DFT results

According to PET-MAD-S 1.6 (machine-learned potential), RbLiH2BrCl3 (P1) has an E_f of -1.31 eV per atom.

According to r²SCAN+SOC, Ag4Zn (C2/m) (remark: doubtful: it includes the strain energy of another functional's geometry) has an E_f of -0.01 eV per atom.

At the r²SCAN+SOC level, SnPt2STe5 (Cm, monoclinic) (remark: doubtful: it includes the strain energy of another functional's geometry) shows an E_f of -0.28 eV per atom.

At the r²SCAN+D3(BJ)+SOC level, Au2Zn2In (I4/mmm) (remark: doubtful: it includes the strain energy of another functional's geometry) shows an E_f of -0.18 eV per atom.

According to DFT-LDA, AgAlSiTe4 (I-4, tetragonal) (remark: doubtful: it includes the strain energy of another functional's geometry) has an E_f of -0.16 eV per atom.

According to PET-OMat-S (machine-learned potential), Mo6NiRh (Pm-3, cubic) has an E_f of 0.00 eV per atom.

At the DFT (PBEsol) level, SrCaAuZn (Amm2, orthorhombic) shows an E_f of -0.48 eV per atom.

At the DFT (PBEsol) level, Sc6PAs5 (C2/m, monoclinic) shows an E_f of -1.44 eV per atom.

At the DFT (PBEsol) level, ZnSnCSe (I212121, orthorhombic) shows an E_f of 0.28 eV per atom.

According to r2SCAN meta-GGA, VPt4 (I4/m, tetragonal) has an E_f of -0.39 eV per atom.

According to HSE06 hybrid DFT, Hf3ZrCo4Ni4In4 (P-43m, cubic) has an E_f of -0.52 eV per atom.

At the PET-OMat-S (machine-learned potential) level, MnCo2 (Cmcm, orthorhombic) shows an E_f of 0.02 eV per atom.

At the TM level, Ca4Al2N (I41/amd, tetragonal) (remark: doubtful: it includes the strain energy of another functional's geometry) shows an E_f of -0.47 eV per atom.

At the HSE06 hybrid DFT level, Fe3Co2Ga (C2/m, monoclinic) shows an E_f of -0.24 eV per atom.

According to PET-MAD-S 1.6 (machine-learned potential), BaYPd2Ga2 (P-3m1, trigonal) has an E_f of -0.82 eV per atom.

At the DFT-LDA level, WHfTeS3 (Cm, monoclinic) (remark: doubtful: it includes the strain energy of another functional's geometry) shows an E_f of -0.91 eV per atom.

According to HSE06 hybrid DFT, NiCuIn4 (P4/mmm, tetragonal) (remark: doubtful: it includes the strain energy of another functional's geometry) has an E_f of -0.14 eV per atom.

At the PBEsol+D3(BJ) level, Sr4Ga2SiGeN2 (Pm, monoclinic) (remark: doubtful: it includes the strain energy of another functional's geometry) shows an E_f of -0.71 eV per atom.

At the DFT (PBEsol) level, TiCrN (P4/nmm) shows an E_f of -1.26 eV per atom.

According to HSE06 hybrid DFT, Rh3In3Ga (R-3m, rhombohedral) has an E_f of -0.59 eV per atom.

According to MACE-MPA-0 (machine-learned potential), PdNi2 (Immm, orthorhombic) has an E_f of 0.04 eV per atom.

At the BLYP level, HfRuSi (Pnma) (remark: doubtful: it includes the strain energy of another functional's geometry) shows an E_f of -0.71 eV per atom.

At the MACE-MPA-0+D3(BJ) (machine-learned potential) level, Cd4HgSeTe4 (Imm2, orthorhombic) shows an E_f of -0.33 eV per atom.

According to WC, PdAgF4 (P21/c, monoclinic) (remark: doubtful: it includes the strain energy of another functional's geometry) has an E_f of -1.23 eV per atom.